First-principles data

formula  space group  functional  magnetic moment [μ_B/atom]
orthorhombic SrLaPt  Pmmn, No. 59  r2SCAN  0.00
trigonal CaPdTeO6  P-31c, No. 163  r2SCANh  0.00